DFT results

crystal	space group	method	remark	electron effective mass m* [m_e]
TlPS2Se2	C2	TM	doubtful	0.24
LiAlS2	No. 194	mBEEF	-	0.50
LaGaIn2O6	No. 148	DFT (LDA)	-	0.35
TlNbO4	No. 30	DFT (r2SCAN)	doubtful: two programs disagree under PBEsol	0.91
InGaAlP3	No. 186	DFT (PBEsol)	doubtful	0.13
CaAgSeCl	No. 166	rVV10	-	0.30
CsLaTi2O6	No. 12	LMBJ	doubtful	3.85
Sc2S2Te	Immm	DFT (PBEsol)	-	0.51